Simulation summary

r²SCAN+D3(BJ) run on Mo₂W₂S₄Se₃Te (space group Pm), 1/1 SL finished: average nearest-neighbor distance around Mo (CN = 6) = 2.533 angstrom, average nearest-neighbor distance around W (CN = 6) = 2.449 angstrom